DFT results

formula, system, functional, remark, result
intermediate in the aqueous cleavage of the Si-Cl bond of Si(OSiH3)(OH)2-Cl (a cluster model of SiO2 with leftover Cl) by HF, "3 further explicit waters, etchant at 1 mol/L, associative path; at this point: adduct", B3LYP-D4/C-PCM, -, Si-Cl distance (bond to the leaving group) 2.427 Å; Si-F distance (new bond) 1.692 Å; angle between the new bond and the bond to the leaving group 176 degrees
bare (100) face of TiN, "reaction RuO4 → RuO3* + O* at a full inhibitor layer of pyridine (bound by pyridine → C5H4N* + ½ H2; 4.5 per nm²), less one molecule per cell,, 1.78 nm² periodic slab model", r2SCAN+rVV10, its electronic state is in doubt, reacting Ru-O distance at the transition state 2.32 Å; reacting Ru-Ti distance at the transition state 2.49 Å; reacting O-Ti distance at the transition state 2.45 Å
silyl-transfer reaction VOCl3 + Si2H6 → VO(SiH3)Cl2 + SiH3Cl in the gas phase, -, transition-state theory with Eckart tunneling on ωB97M-V//ωB97X-D3(BJ), not checked against measurements, "log10 of the rate constant in cm³ molecule⁻¹ s⁻¹ (100 °C, high-pressure limit) -33.7; log10 of the rate constant in cm³ molecule⁻¹ s⁻¹ (200 °C, high-pressure limit) -29.7; log10 of the rate constant in cm³ molecule⁻¹ s⁻¹ (300 °C, high-pressure limit) -27.0; log10 of the rate constant in cm³ molecule⁻¹ s⁻¹ (400 °C, high-pressure limit) -25.1"
beta-Si3N4, "vanadium atom occupying a silicon lattice site, chemical potentials referenced to the elemental phases", r2SCAN with HSE06 band edges, not checked against measurements, formation energy with Fermi level in mid gap 1.63 eV; most stable charge with Fermi level in mid gap 0.00 e